{"formula": "tetragonal Ni12Sn3Bi", "sg": "No. 123", "xc": "PET-OMat-S (machine-learned potential)", "shear modulus (Hill average) [GPa]": 67.10, "Young's modulus (Hill average) [GPa]": 176.3, "elastic constant C11 [GPa]": 228.3, "elastic constant C12 [GPa]": 123.6, "elastic constant C13 [GPa]": 123.1, "elastic constant C33 [GPa]": 226.3}
{"formula": "PoSe3", "sg": "Im-3m", "xc": "PET-MAD-S 1.6 (machine-learned potential)", "shear modulus (Hill average) [GPa]": 15.03, "Young's modulus (Hill average) [GPa]": 41.92, "highest zone-centre vibration of the computed cell [cm⁻¹]": 149.6, "energy of mixing from Po and Se in the Pm-3m structure [meV/atom]": 7.279, "Poisson's ratio (Hill average)": 0.394, "longitudinal speed of sound in a polycrystal [km/s]": 3.479}